First-principles data

formula, symmetry, method, remark, magnetization M [Bohr magnetons per atom]
Ge5O8, P21/c, r2SCAN, -, 0.0
RuTa4N3, P-6m2, r2SCAN, the magnetic order is undecided, 0.0
Sb2Te3, #51, r2SCAN+D4, -, 0.0
Pt5YAs, #123, r2SCAN, -, 0.0
KSbP2S6, P21, r2SCAN, -, 0.0
stishovite (SiO2), #136, r2SCAN0, -, 0.0
Ni3Se8, #148, r2SCAN, the magnetic order is undecided, 0.1
Al18AsN17, #42, r2SCANh, -, 0.0